Simulation summary

revPBE gives a (001)-oriented surface of anti-rutile dititanium nitride (6.0 Å thick film) a surface energy of 2.61 J/m2.